Simulation summary

TiNb₅Al₂C₄ (P3̄m1, No. 164), neutral Al on the C site (next to 6 Nb), supercell size: 48 atoms
functional: r2SCAN
average outward movement of the atoms coordinating the defect site: 0.177 Å
maximum host-atom displacement Δr_max: 0.225 Å

Sc₈As₄S₃ (C2/m, No. 12), neutral vacancy on the Sc sublattice (next to 2 As and 3 S), supercell size: 30 atoms
functional: r2SCAN
average outward movement of the atoms coordinating the defect site: 0.022 Å
maximum host-atom displacement Δr_max: 0.068 Å

W₂Mo₄C₅Si (P3m1, No. 156), neutral Si on the Mo site (site 2 of 4), supercell size: 48 atoms
functional: r2SCAN
average outward movement of the atoms coordinating the defect site: 0.021 Å
maximum host-atom displacement Δr_max: 0.067 Å

CdZn₃Se₄ (R3m, No. 160), neutral Zn on the Cd site, supercell size: 32 atoms
functional: r2SCAN
average outward movement of the atoms coordinating the defect site: -0.145 Å
maximum host-atom displacement Δr_max: 0.194 Å

Au₄In₃Sn₃Sb₂ (Cm, No. 8), neutral Sn on the Au site (next to 5 In and 3 Sb), supercell size: 36 atoms
functional: PBEsol
average outward movement of the atoms coordinating the defect site: 0.144 Å
maximum host-atom displacement Δr_max: 0.168 Å

Ga₄Al₂PAs₅ (Pm, No. 6), neutral vacancy on the Al sublattice (site 1 of 2), supercell size: 24 atoms
functional: PBEsol
average outward movement of the atoms coordinating the defect site: -0.294 Å
maximum host-atom displacement Δr_max: 0.384 Å

Pb₅SnSSe₅ (P1, No. 1), neutral vacancy on the Se sublattice (site 2 of 5), supercell size: 36 atoms
functional: HSE06
average outward movement of the atoms coordinating the defect site: -0.103 Å
maximum host-atom displacement Δr_max: 0.362 Å

TaMo₃Se₇Te (P3m1, No. 156), neutral vacancy on the Se sublattice (site 2 of 7), supercell size: 36 atoms
functional: r²SCAN+rVV10
average outward movement of the atoms coordinating the defect site: 0.270 Å
maximum host-atom displacement Δr_max: 0.534 Å

Ca2LaFeO6 (R-3), neutral La-on-Ca antisite, 40-atom cell
functional: r2SCAN
remark: not the ground state
average outward movement of the atoms coordinating the defect site: -0.007 Å
maximum host-atom displacement Δr_max: 0.161 Å

V4InAlC2 (P-6m2), neutral Al-on-V antisite (site 2 of 2), 32-atom cell
functional: r2SCAN
average outward movement of the atoms coordinating the defect site: 0.026 Å
maximum host-atom displacement Δr_max: 0.058 Å

Sr2CaPbTe4 (P2/m), neutral Te vacancy (next to 1 Ca, 2 Pb and 3 Sr), 32-atom cell
functional: r2SCAN
average outward movement of the atoms coordinating the defect site: -0.074 Å
maximum host-atom displacement Δr_max: 0.484 Å

Ge2Bi2S2Te3 (R3m), neutral Te vacancy (next to 3 Ge), 36-atom cell
functional: r²SCAN+rVV10
average outward movement of the atoms coordinating the defect site: 0.071 Å
maximum host-atom displacement Δr_max: 0.509 Å